DFT results

gaseous Ni(CO)⁻, doublet, anion of: carbonylnickel / ωB97X-D3(BJ) / q_Hirshfeld(Ni): -0.65 e / CO ligand charge (Hirshfeld): -0.34 e / Hirshfeld ρs(Ni): 1.00 / Hirshfeld fragment spin population ρ_spin of the carbonyl ligand: 0.00
monoclinic hafnium(IV) oxide (P2_1/c, no. 14), Cu replacing Hf (Cu_Hf), charge +1, spin 1, about C1 symmetry, nucleus: Cu with 4 O at 1.80 to 1.84 Å, part of the defect, 1.84 Å from the atom with the most spin / PBEsol on HSE06 geometries (remark: transition-metal guests' couplings missed their lab check; a lower, rearranged state exists; the ground state is unsure) / A_iso(⁶³Cu): -33.1 MHz / ⁶³Cu anisotropic hyperfine constant b (A∥ = a + 2b): 12.1 MHz
AlFI2 adsorbed on Al/Co-terminated CoAl(110) / detailed balance with unit sticking on optB88-vdW//rev-vdW-DF2 (remark: the same calculation in rev-vdW-DF2 missed its lab check on binding energies; an adsorbate has partly split; some starts fell apart, so it may be short-lived) / log10(kd/s⁻¹) for desorption at 200 °C: -17.0 / log10(kd/s⁻¹) for desorption at 300 °C: -11.0 / log10(kd/s⁻¹) for desorption at 400 °C: -6.9
lone Ir adatom on 1.5% biaxially compressed W(110) / RPBE (remark: the same calculation in r2SCAN+rVV10 missed its lab check on metal adatoms) / Ead, free-atom reference (negative for exothermic adsorption): -7.044 eV
stack of two oppositely oriented PtS2 monolayers halfway between the AbC AcB and AbC BaC arrangements, sites lettered from the bottom, anions in capitals, doped by two symmetric gates, carriers at 300 K, atoms held fixed / r2SCAN+rVV10 (remark: not checked against measurements) / electronic free energy relative to AbC AcB stacking with 3×10¹³ holes per cm²: 23.68 meV per unit cell / electronic free energy relative to AbC AcB stacking with 1×10¹³ holes per cm²: 22.90 meV per unit cell / electronic free energy relative to AbC AcB stacking with 0.3×10¹³ holes per cm²: 22.55 meV per unit cell / electronic free energy relative to AbC AcB stacking with no carriers: 22.40 meV per unit cell / electronic free energy relative to AbC AcB stacking with 0.3×10¹³ electrons per cm²: 22.35 meV per unit cell / electronic free energy relative to AbC AcB stacking with 1×10¹³ electrons per cm²: 22.23 meV per unit cell
TiF4 + SiH2Cl2 → Ti(SiHCl2)F3 + HF (silylation, gas phase) / PBE0-D3(BJ)//ωB97X-D3(BJ) (remark: not checked against measurements) / H(TS) − H(separated reactants) at 298 K on the singlet (S = 0) surface: 198.6 kJ mol⁻¹
low-density a-InGaZnO4 model with ρ = 5.24 g·cm⁻³, Ga atom (bonded to 5 O; 3.89 Å from the defect) at an O vacancy (charge 0; the missing O was bonded to 2 In and 2 Zn; nearest metals In at 1.7 Å, Zn at 1.9 Å, In at 2.1 Å, Zn at 2.1 Å and Ga at 3.4 Å) / r2SCAN (remark: not checked against measurements; a learned potential made the glass; with the core hole its sign may differ) / initial-state Ga 1s core-level binding energy shift relative to the Ga average in the defect-free film: -0.14 eV / initial-state gallium 1s core-electron binding energy minus that of the same atom without the defect: -0.03 eV
gaseous NHF, name: fluorohydridonitrogen / binary-encounter-Bethe (BEB) theory on Hartree-Fock orbitals with an ωB97M-V threshold (remark: not checked against measurements) / maximum total electron-impact ionization cross section: 2.99 Å² / electron energy at which the ionization cross section peaks: 108 eV